Computed values

[r2SCAN meta-GGA] Au12Ge in Im-3, Cu dopant on an Au site, 1 of 24 replaced: substitution energy = -0.01 eV
[rev-vdW-DF2] GeAs2Te4 in R-3m, B dopant on a Ge site, 1 of 4 replaced: substitution energy = 2.40 eV
[DFT (PBEsol)] V2Nb in P6_3/mmc, Ti dopant on a vanadium site (6-fold site), 1 of 24 replaced: substitution energy = 0.43 eV
[r2SCAN meta-GGA] Ca3PtNi8 in R-3m, Sr substituting for Ca (20-fold site), 1 in 9: substitution energy = 0.60 eV
[DFT (PBEsol)] GeS2 in Fdd2, Li dopant on a Ge site (site 1 of 2), 1 of 12 replaced (remark: doubtful: this method may have relaxed the cell to another structure than the given one): substitution energy = 1.60 eV
[HSE06+D3(BJ)] ZnP2O4H4 in Pmma, F dopant on an O site (2-fold site), 1 of 16 replaced: substitution energy = 2.55 eV
[r2SCAN+SOC] CuPS3 in P4_2/mnm, Sn dopant on a P site, 1 of 8 replaced (remark: doubtful: it includes the strain energy of another functional's geometry): substitution energy = 0.14 eV
[MACE-MPA-0 (machine-learned potential)] Co8N in Fm-3m, P dopant on a N site, 1 of 4 replaced: substitution energy = 0.22 eV
[MACE-MPA-0 (machine-learned potential)] 6R-TaSe2, Zr dopant on a Ta site (site 1 of 2), 1 of 8 replaced (remark: doubtful: it includes the strain energy of another functional's geometry): substitution energy = -1.36 eV
[WC] GaMg2 in P6_3/mmc, In dopant on a Mg site, 1 of 36 replaced (remark: doubtful: it includes the strain energy of another functional's geometry): substitution energy = 0.00 eV
[r2SCAN+rVV10] AlInSc4N6 in P3m1, C dopant on a N site (site 1 of 6), 1 of 24 replaced: substitution energy = 4.29 eV
[SG4] La3Sb in Pm-3m, Si dopant on a Sb site, 1 of 8 replaced (remark: doubtful: it includes the strain energy of another functional's geometry): substitution energy = 1.31 eV
[DFT (PBEsol)] AlAg7 in Fm-3m, Tl dopant on an Al site, 1 of 4 replaced: substitution energy = 0.63 eV
[HSE06 hybrid DFT] NbSrNO2 in P4mm, La dopant on a Sr site, 1 of 8 replaced (remark: doubtful: it includes the strain energy of another functional's geometry): substitution energy = -0.59 eV
[r2SCAN+D3(BJ)-ATM] V9Te8 in P1, Mo dopant on a vanadium site (site 1 of 9), 1 of 18 replaced (remark: doubtful: it includes the strain energy of another functional's geometry): substitution energy = 0.53 eV
[SevenNet-l3i5 (machine-learned potential)] IrFe2Ti in F-43m, Ag dopant on an Ir site, 1 of 8 replaced: substitution energy = 2.11 eV